crystal, symmetry, case, method, remark, result
tetragonal Li₄In₄Sn, I4/mmm, -, G0W0 from r2SCAN, -, lifetime of electrons at 2 eV by G0W0 10.5 fs; inelastic mean free path of electrons at 2 eV by G0W0 8.4 nm; inelastic mean free path of electrons at 5 eV by G0W0 2.11 nm; lifetime of holes at 2 eV by G0W0 6.5 fs; inelastic mean free path of holes at 2 eV by G0W0 4.9 nm
Gd3AlO6, Cmc21, (221) surface, r2SCAN, may be polar, surface energy 1.26 J/m2
monoclinic Cs₂TeSe₃(001), P2₁/c, -, r2SCAN+rVV10, -, ionization energy 5.26 eV
Sr3Zn2As4, C2/m, (20-1) surface, r2SCAN, -, surface energy 0.61 J/m2